Q: What does PBE give for a neutral magnesium interstitial (Mg$_{\mathrm{i}}$) in Mg$_2$SSe in I-4m2 (32-atom cell)?
A: The maximum host-atom displacement is 0.200 angstrom.

Q: What does PBE give for a neutral nitrogen-site vacancy (V$_{\mathrm{N}}$) (site 8 of 8) in GeSi$_5$N$_8$ in Pm (28-atom cell) (remark: doubtful)?
A: The total spin moment per cell is 0.463 μB and the highest spin moment of any atom is 0.092 μB.

Q: What does HSEsol give for MgCdTe$_2$ in P3m1?
A: The theoretical widest band gap in the vicinity of the Fermi level is 1.970 eV and the theoretical energy gap between occupied and unoccupied states is 1.970 eV.

Task: estimate the r2SCAN+D3(BJ) result for Ba$_4$BiAs in Cmcm (remark: doubtful: it includes the strain energy of another functional's geometry).
Answer: heat of formation -0.99 eV atom⁻¹

Q: What does PET-MAD-S 1.6 (machine-learned potential) give for KNa4Ba in P-6m2?
A: The heat of formation is 0.00 eV atom⁻¹.

Task: estimate the r2SCAN+rVV10 result for A15 V3Si in Pm-3n.
Answer: density of electronic states g(E) within roughly 0.4 eV on either side of the Fermi level 1.187 states/eV per atom

Q: What does PBE give for VTaC$_2$ in P-6?
A: The density of electronic states g(E) within roughly 0.4 eV on either side of the Fermi level is 0.474 states/eV per atom.

Task: estimate the PBE0@PBE result for the MgZnSe$_2$(11-20) surface in P3m1 (8.2 Å film).
Answer: theoretical E$_g$^dir 4.112 eV

Q: What does PBE give for the (100) surface of BaCoNiAs2 in I-4m2 (4.0 Å film)?
A: The average distance from each atom to its closest neighbor is 2.459 angstrom, the z$_{max}$ − z$_{min}$ of the slab's atomic positions is 3.165 angstrom and the closest atom–atom distance is 2.265 angstrom.

Q: What does HSE06 give for the LiC(010) surface in Immm (12.0 Å film)?
A: The ionization potential (IP) is 7.15 eV.

Q: What does PET-OMAD-S (machine-learned potential) give for a neutral N interstitial in WMo3N4 in P-6m2 (32-atom cell, from the pure elements)?
A: The E$_{form}$ is 2.58 eV.

Q: What does LDA give for a 2D sheet of SnPtSe$_4$ in C2/m (2 layers)?
A: The ionization potential (IP) is 5.56 eV.

Q: What does HSE06@PBE give for Ge$_3$Si$_3$P$_4$As$_2$ in Cm?
A: The theoretical E$_{gap}$ is 0.82 eV.

Q: What does HSE06 give for a 2D sheet of InTe in P6$_3$/mmc (3 layers)?
A: The ionization potential (IP) is 5.31 eV.

Task: estimate the LDA result for a 2D sheet of BAs in P-6m2 (1 layer).
Answer: heat of formation 0.49 eV atom⁻¹

Q: What does PET-OMat-S (machine-learned potential) give for Ti$_2$Ag in I4/mmm?
A: The V/N is 17.3 Å³/atom.

Q: What does WC give for Sc substituting for Ti in TiO2 in Pnma (1 in 8)?
A: The total spin moment per cell is 1 μB and the highest spin moment of any atom is 0.132 μB.

Q: What does PBE give for a 2D sheet of PbSnSe$_2$?
A: The average two-dimensional elastic modulus E$_{2D}$ is 47.86 N/m.

Task: estimate the PBEsol result for substitutional silver (Ag$_{\mathrm{Fe}}$) in bcc Fe in Im-3m (1 in 32).
Answer: density of electronic states g(E) within roughly 0.4 eV on either side of the Fermi level 0.988 states/eV per atom, spin polarization around the Fermi energy 23.42 % and highest spin moment of any atom 2.168 μB

Q: What does PBEsol give for the Ni$_2$GeSi(100) surface in Pmn2$_1$ (10.1 Å film)?
A: The electron work function is 4.79 eV.

Task: estimate the r2SCAN result for Al$_6$P$_2$As$_3$Sb in Cm.
Answer: theoretical E$_{gap}$ 1.47 eV

Task: estimate the PBE result for the (100) facet of low cristobalite (SiO$_2$) (10.2 Å film).
Answer: specific surface energy 1.90 J/m^2
In experiments on SiO2 (phase not stated), the mean surface energy is 0.287 J/m².

Task: estimate the PBEsol result for MgCd2Zn3O6 in Cm.
Answer: hole effective mass (harmonic mean over directions) 0.352 m_0

Q: What does PBEsol give for a (110) film of NiAl (about 8 Å thick, with Pt for the outermost Al)?
A: The average distance from each atom to its closest neighbor is 2.454 angstrom, the height difference Δz between the highest and lowest atoms is 6.423 angstrom and the substituent–host NN distance in the slab is 2.493 angstrom.